Simulation summary

Mo₂CrGa (Ama2) was studied in DFT (r2SCAN), where its per-atom electron population of the occupied Mo(4d) states equals 5.3, its occupied Mo 4d band centre relative to EF equals -2.64 eV, its per-atom electron population of the occupied Cr(3d) states equals 5.1, its occupied Cr 3d band centre relative to EF equals -2.11 eV, its per-atom electron population of the occupied Ga(4s) states equals 1.0 and its occupied Ga 4s band centre relative to EF equals -7.68 eV.

Within r2SCAN+rVV10, K₄Np₃VS₈ (R3̄m) is found to have a per-atom electron population of the occupied K(3p) states of 6.0, an occupied K 3p band centre relative to EF of -14.45 eV, a per-atom electron population of the occupied Np(6d) states of 2.1, a per-atom electron population of the occupied Np(5f) states of 4.1, an occupied Np 5f band centre relative to EF of -0.92 eV and a per-atom electron population of the occupied V(3d) states of 3.6.

C12H8CuN5S2 (P-1) was studied in r2SCAN+rVV10, where its per-atom electron population of the occupied Cu(3d) states equals 9.7, its band center ε_3d − E_VBM of occupied Cu states equals -0.94 eV, its per-atom electron population of the occupied C(2p) states equals 2.5, its band center ε_2p − E_VBM of occupied C states equals -5.73 eV, its per-atom electron population of the occupied N(2p) states equals 3.4 and its band center ε_2p − E_VBM of occupied N states equals -4.79 eV.

Within DFT (r2SCAN), La₂Ir₃Si (R3̄m) is found to have a per-atom electron population of the occupied La(5d) states of 2.3, an occupied La 5d band centre relative to EF of -3.17 eV, a per-atom electron population of the occupied La(4f) states of 0.3, an occupied La 4f band centre relative to EF of -2.15 eV, a per-atom electron population of the occupied Ir(5d) states of 8.0 and an occupied Ir 5d band centre relative to EF of -2.78 eV.

Within DFT (r2SCAN), SrLaCuGe₃ (Fmmm) is found to have a per-atom electron population of the occupied Ge(4s) states of 1.4, an occupied Ge 4s band centre relative to EF of -8.97 eV, a per-atom electron population of the occupied Ge(4p) states of 3.1 and an occupied Ge 4p band centre relative to EF of -2.94 eV.

Sc₂Ga₅Al (Pbam) was studied in DFT (r2SCAN), where its per-atom electron population of the occupied Sc(3d) states equals 2.1, its occupied Sc 3d band centre relative to EF equals -2.31 eV, its per-atom electron population of the occupied Ga(4s) states equals 1.1, its occupied Ga 4s band centre relative to EF equals -6.58 eV, its per-atom electron population of the occupied Ga(4p) states equals 2.1 and its occupied Ga 4p band centre relative to EF equals -3.85 eV.

C₉H₁₀ClFO₂S (P1̄) was studied in r2SCAN+rVV10, where its per-atom electron population of the occupied C(2p) states equals 2.8, its band center ε_2p − E_VBM of occupied C states equals -4.99 eV, its per-atom electron population of the occupied H(1s) states equals 0.7, its band center ε_1s − E_VBM of occupied H states equals -5.82 eV, its per-atom electron population of the occupied O(2p) states equals 4.8 and its band center ε_2p − E_VBM of occupied O states equals -3.17 eV.

Within DFT (r2SCAN), SrIn₂Ga (Amm2) is found to have a per-atom electron population of the occupied In(5s) states of 1.2, an occupied In 5s band centre relative to EF of -5.66 eV, a per-atom electron population of the occupied In(5p) states of 2.2, an occupied In 5p band centre relative to EF of -2.94 eV, a per-atom electron population of the occupied Ga(4s) states of 1.3 and an occupied Ga 4s band centre relative to EF of -6.00 eV.

Within DFT (r2SCAN), Ca₂Ni₃SnGe (Pmma) is found to have a per-atom electron population of the occupied Ni(3d) states of 9.0, an occupied Ni 3d band centre relative to EF of -1.77 eV, a per-atom electron population of the occupied Sn(5s) states of 1.5, an occupied Sn 5s band centre relative to EF of -8.19 eV, a per-atom electron population of the occupied Sn(5p) states of 3.5 and an occupied Sn 5p band centre relative to EF of -3.24 eV.

SrAl₂Sn₂ (I4/mmm) was studied in DFT (r2SCAN), where its per-atom electron population of the occupied Al(3p) states equals 2.3, its occupied Al 3p band centre relative to EF equals -3.49 eV, its per-atom electron population of the occupied Sn(5s) states equals 1.5, its occupied Sn 5s band centre relative to EF equals -7.26 eV, its per-atom electron population of the occupied Sn(5p) states equals 2.9 and its occupied Sn 5p band centre relative to EF equals -3.01 eV.

Within r2SCAN+rVV10, C₂₂H₁₆Cd₂N₆O₈ (P1̄) is found to have a per-atom electron population of the occupied Cd(4d) states of 10, a band center ε_4d − E_VBM of occupied Cd states of -7.43 eV, a per-atom electron population of the occupied C(2p) states of 2.4, a band center ε_2p − E_VBM of occupied C states of -5.93 eV, a per-atom electron population of the occupied O(2p) states of 4.7 and a band center ε_2p − E_VBM of occupied O states of -4.17 eV.

Within DFT (r2SCAN), La₂Au₄Zn₃Al (P4̄m2) is found to have a per-atom electron population of the occupied Zn(3d) states of 10, an occupied Zn 3d band centre relative to EF of -7.48 eV, a per-atom electron population of the occupied Al(3p) states of 2.6 and an occupied Al 3p band centre relative to EF of -2.81 eV.

Within DFT (r2SCAN), TaRu₂P (Cmcm) is found to have a per-atom electron population of the occupied Ta(5d) states of 3.9, an occupied Ta 5d band centre relative to EF of -2.96 eV, a per-atom electron population of the occupied Ru(4d) states of 7.2, an occupied Ru 4d band centre relative to EF of -3.13 eV, a per-atom electron population of the occupied P(3p) states of 3.4 and an occupied P 3p band centre relative to EF of -5.96 eV.

Within DFT (r2SCAN), ScMn2Al10 (Cmcm) is found to have a per-atom electron population of the occupied Sc(3d) states of 1.9, an occupied Sc 3d band centre relative to EF of -1.96 eV, a per-atom electron population of the occupied Mn(3d) states of 6.0, an occupied Mn 3d band centre relative to EF of -2.15 eV, a per-atom electron population of the occupied Al(3p) states of 2.2 and an occupied Al 3p band centre relative to EF of -4.06 eV.

Fr2Li3I5 (C2/m) was studied in r2SCAN+rVV10, where its per-atom electron population of the occupied I(5p) states equals 5.7 and its band center ε_5p − E_VBM of occupied I states equals -1.01 eV.

Y8GaTe4Se3 (R-3m) was studied in r2SCAN+rVV10, where its per-atom electron population of the occupied Y(4d) states equals 2.1, its occupied Y 4d band centre relative to EF equals -3.25 eV, its per-atom electron population of the occupied Ga(4s) states equals 1.2, its occupied Ga 4s band centre relative to EF equals -6.38 eV, its per-atom electron population of the occupied Ga(4p) states equals 2.6 and its occupied Ga 4p band centre relative to EF equals -1.48 eV.